DFT (PBEsol) run on monoclinic HfO2 (space group P21/c), Y substitutional on Hf, 12.5% Y finished: lattice constant a = 5.173 Å, lattice constant b = 5.169 Å, lattice constant c = 5.282 Å, mean distance from the doped site to its 7 nearest neighbours = 2.256 Å, change in volume per atom = 2.720 %
r2SCAN meta-GGA run on CaPdPtGe2 (space group Cmme), Si substitutional on Ge (5-fold site), 1 in 12 finished: lattice constant a = 6.096 Å, lattice constant b = 6.114 Å, lattice constant c = 10.02 Å, mean distance from the doped site to its 5 nearest neighbours = 2.417 Å, change in volume per atom = -0.620 %